monoclinic hafnium dioxide, F_O-v_O pair, 4-fold Hf-coordinated O site (mean distance 2.20 Å) and 3-fold Hf-coordinated O site (mean distance 2.08 Å), total magnetic moment 0 μB for q = +1 and 1 μB for q = 0 by r²SCAN (remark: this method missed its lab check) -> transition level above valence band (+1/0) 4.15 eV, transition level below conduction band (+1/0) 0.43 eV
an isolated pair of neutral Sr and Bi atoms, lowest electronic state found, head-on collision, by centre-of-mass energy by scalar-relativistic r2SCAN (remark: not checked against measurements) -> distance of closest approach (at 300 eV) 0.997 Å, distance of closest approach (at 1000 eV) 0.738 Å, distance of closest approach (at 3000 eV) 0.534 Å
clean (100) surface of TiN, O atom (in O3Ru; bonded to Ru, and to Ti of the surface; one of 3 alike) of the adsorbed product of the step RuO4 → RuO3* + O*, surface coverage 0.86 nm⁻² by r2SCAN on r2SCAN+rVV10 geometries (remark: may be in another magnetic state; the product may have lower forms) -> Bader charge of O (ground state) -0.97 e, Bader charge of O (with the core hole, counting its charge) -0.68 e, adsorbate's gain of Bader electrons with the core hole (which overstates the charge transfer) 0.83, range of the initial-state O 1s shifts over the like atoms (highest less lowest) 0.10 eV
gaseous BH2(NCO), name: (isocyanato)borane by CCSD(T)//ωB97X-D3(BJ) (remark: not checked against measurements) -> vertical ionization energy 11.13 eV, adiabatic ionization energy 10.78 eV, adiabatic electron affinity 0.24 eV, anion vertical detachment energy 0.32 eV
α-cristobalite SiO2(101) surface with a single-silanol density of 4.9 nm⁻², reaction O-AlEt2* → O-Al(CH2CH2)* + C2H6 (hydrogen transfer between ligands; following O-H* + AlEt3 → O-AlEt2* + C2H6; the grafted Al is bonded to one O and one OH of the surface), periodic surface cell, 1.63 nm² by HSE06-D3(BJ)//r2SCAN+rVV10 (remark: not checked against measurements) -> reaction energy (to the separated products) 1.88 eV, reaction energy (to the adsorbed products, before desorption) 1.58 eV, desorption energy of the gaseous product 0.30 eV
germanium (Ge) (P63/mmc, no. 194), intrinsic I1 fault on the (0001) plane by HSE06 on r2SCAN geometries (remark: not checked against measurements) -> fault energy -39.8 mJ/m²
gas-phase DEA reaction GeCl2(CO) + e⁻ → GeCl(CO) + Cl⁻ by PBE0-D3(BJ)//ωB97X-D3(BJ) (remark: not checked against measurements) -> thermochemical threshold energy at 0 K 0.09 eV
clean Ge(001)-2×1, neutral Ga atom on Ge's site, 1.28 nm² cell by rev-vdW-DF2//r2SCAN+rVV10 (remark: r2SCAN+rVV10 missed its lab check; may include the trapping of the dopant's carrier) -> segregation energy from the ninth atomic layer to the sixth atomic layer (negative if favourable) -0.01 eV
SiH3 adsorbed on the Si-terminated (111) face of CoSi2 after preadsorption of 6.3 CH2CHCH2 species per nm², cell cross-section 1.12 nm^2 by RPBE//rev-vdW-DF2 (remark: the same calculation in rev-vdW-DF2 missed its lab check on clean surfaces; the surface itself rearranges; the layer rearranges into a higher form than its reference, and a lower one may exist; the search may have missed a lower arrangement of the layer) -> formation energy (against SiH4(g) and H2(g)) 0.93 eV, change in adsorption energy from the clean surface (positive if weaker) 1.39 eV
BN (F-43m), Cl on N's site, charge +1, 1 unpaired electron by HSE -> on-site force constant of Cl (softest direction) 24.4 eV/Å², on-site force constant of Cl (intermediate direction) 29.9 eV/Å², on-site force constant of Cl (stiffest direction) 29.9 eV/Å²
monoclinic β-Ga2O3 (C2/m) with 1.11% of the O atoms replaced by H (6.3×10²⁰ cm⁻³), ordered array of neutral impurities, 3 nearest-neighbor Ga of which 1 tetrahedral, pure host's r2SCAN lattice, local symmetry Cs, spin-orbit coupling neglected by LAK on r2SCAN geometries (remark: not checked against measurements; another form is close in energy, and other methods may prefer it) -> Fermi level above the conduction band edge 0.764 eV
HfF4 bulk (C2/c), etch reaction HfF4(s) + HBr(g) → HfF3Br(g) + HF(g) by HSE06-D3(BJ)//r2SCAN+rVV10 (remark: only r2SCAN+rVV10 has a lab check's verdict) -> overall reaction energy per atom removed 2.49 eV